1. TaMoCo2 in Cmmm, orthorhombic: PBEsol density of states within about 0.2 eV of the Fermi level 0.914 states/eV per atom, mean Fermi velocity 4.020 10⁵ m/s